Simulation summary

## interstitial H in amorphous In-W oxide (In:W = 14:1), mean over samples
DFT-HSE06 results
remark: a learned potential made the glass; not checked against measurements; the RPA puts such levels lower in energy; single trapped electrons weren't searched, and may be lower in hybrids; some of its traps are shallow in r2SCAN, and may ionise in a larger cell
(+1/-1) charge transition level below the conduction band minimum, between the most stable site of each charge state: -0.86 eV